DFT results

Q: What does DFT-HSE06 give for a neutral Se antisite on the Te site (4-fold site) in BaTeSe (Imm2, no. 44) (36-atom simulation cell)?
A: The near-Fermi-level density of states (DOS, window half-width ≈ 0.4 eV) is 0.148 states/eV per atom.

Q: What does DFT-PBEsol give for In-site Y in AuIn2 (Fm-3m, no. 225) (1/16 substitution)?
A: The near-Fermi-level density of states (DOS, window half-width ≈ 0.4 eV) is 0.360 states/eV per atom.

Q: What does DFT-PBEsol give for In-site Mg (next to 1 Al, 5 In and 8 Pd) in ordered PdIn0.75Al0.25 (P4/mmm, no. 123) (1/12 substitution)?
A: The near-Fermi-level density of states (DOS, window half-width ≈ 0.4 eV) is 0.321 states/eV per atom.

Q: What does DFT-r2SCAN give for Sr2Cu6As5 (I4/mmm, no. 139)?
A: The near-Fermi-level density of states (DOS, window half-width ≈ 0.4 eV) is 0.280 states/eV per atom.

Q: What does v2-sregTM give for V5RuSi2 (P-4m2, no. 115)?
A: The near-Fermi-level density of states (DOS, window half-width ≈ 0.4 eV) is 0.594 states/eV per atom.

Q: What does DFT-r2SCAN give for Cu-site Cd (4-fold site) in Cu4O3 (I41/amd, no. 141) (1/16 substitution)?
A: The near-Fermi-level density of states (DOS, window half-width ≈ 0.4 eV) is 0.138 states/eV per atom, the spin polarization near the Fermi level is -7.86 %, the net spin magnetic moment per cell is 6.915 Bohr magnetons and the largest on-site spin moment is 0.628 Bohr magnetons.

Task: estimate the DFT-PBEsol result for La2FeGaC (P4/mmm, no. 123).
Answer: near-Fermi-level density of states (DOS, window half-width ≈ 0.4 eV) 0.734 states/eV per atom, spin polarization near the Fermi level -4.53 %, polycrystalline shear modulus in the Voigt-Reuss-Hill approximation 42.37 GPa, E_Hill 110.2 GPa, elastic modulus C11 174.3 GPa and elastic modulus C12 36.21 GPa

Q: What does r2SCAN+rVV10 give for a neutral H vacancy (4-fold site) in LuCoH3 (Cmcm) (30-atom cell)?
A: The near-Fermi-level density of states (DOS, window half-width ≈ 0.4 eV) is 0.198 states/eV per atom.